Task: estimate the r2SCAN+rVV10 result for a trigonal Sb₂Te(0001)/hexagonal NbN(101̄1) junction, fit 3.
Answer: ideal work of separation 1.74 J/m2, d_min (film–substrate) 2.80 Å and work function difference (Sb₂Te minus NbN) 0.703 eV

Task: estimate the r2SCAN+rVV10 result for P6/mmm ThIr5(10-10) on Fm-3m Cu(100), fit 3.
Answer: ideal work of separation 3.31 J/m2, d_min (film–substrate) 2.50 Å and work function difference (ThIr₅ minus Cu) -0.868 eV

Task: estimate the r2SCAN+rVV10 result for a cubic TiC(100)/cubic LuNiSb(100) junction (remark: this method failed a lab check: work of separation).
Answer: ideal work of separation 1.87 J/m2

Task: estimate the r2SCAN+rVV10 result for a face-centered cubic Al(100)/hexagonal ZnS(101̄0) [4H polytype] junction, fit 4 (remark: this method failed a lab check: work of separation).
Answer: ideal work of separation 0.840 J/m2

Task: estimate the r2SCAN+rVV10 result for a rhombohedral RbDyS₂(0001)/monoclinic Y₂SiO₅(101̄) junction.
Answer: ideal work of separation 0.416 J/m2, d_min (film–substrate) 2.67 Å and interface dipole -3.17 eV

Q: What does r2SCAN+rVV10 give for C2/m Ni3Sn4(001) on Pm-3m PbTiO3(100) (remark: this method failed a lab check: work of separation)?
A: The ideal work of separation is 1.25 J/m2.

Q: What does r2SCAN+rVV10 give for a trigonal MgO₂H₂(0001)/orthorhombic MoO₃(100) junction?
A: The ideal work of separation is 0.250 J/m2, the d_min (film–substrate) is 2.25 Å and the interface dipole is -2.04 eV.

Q: What does r2SCAN+rVV10 give for an orthorhombic perovskite SrNbO₃(100)/hexagonal ZrB₂(101̄1) junction?
A: The ideal work of separation is 2.94 J/m2, the d_min (film–substrate) is 2.06 Å and the work function difference (SrNbO₃ minus ZrB₂) is -0.167 eV.